{"formula": "amorphous HfO2 with 6.7 OH per nm²", "case": "reaction LaCp3 → La(C5H5)2* + C5H5* (LaCp3 = tris(cyclopentadienyl)lanthanum), 1.19 nm² cell", "xc": "ωB97M-V//r²SCAN+rVV10", "remark": "r2SCAN+rVV10 missed its lab check on barriers; one patch of a glass that a learned potential made", "activation barrier (from the adsorbed state) [eV]": 0.79, "transition-state energy (relative to the separated reactants) [eV]": -0.96}
{"formula": "SiOCH model surface of methylated a-SiO2 (2.8 Si-CH3/nm², 1.4 OH/nm²)", "case": "reaction O-[C3H9Si]* + Cu(hfac)2 → O-Cu(hfac)* + [C3H9Si]hfac (Cu(hfac)2 = bis(hexafluoroacetylacetonato)copper) at a full inhibitor layer of (dimethylamino)trimethylsilane (bound by SiMe3(NMe2) + H* → SiC3H9* + C2H7N; 0.7 per nm²), 1.45 nm² cell, gas at 10 Pa", "xc": "transition-state theory on ωB97M-V//r²SCAN+rVV10", "remark": "not checked against measurements; an unconfirmed saddle; crowded by its periodic images; one patch of a glass that a learned potential made; the slab may have a lower form; with estimated vibrations", "log10 of the net rate per site in s⁻¹, ignoring competing reactions (150 °C)": -13.6, "log10 of the net rate per site in s⁻¹, ignoring competing reactions (250 °C)": -11.4, "log10 of the net rate per site in s⁻¹, ignoring competing reactions (350 °C)": -10.0}